Calculated properties

optB88-vdW run on Sc6As2PSb3 (C2/m, no. 12) (remark: doubtful: it includes the strain energy of another functional's geometry) finished: energy of mixing from Sc2AsSb and Sc2PSb in the R-3m structure = 1.933 meV/atom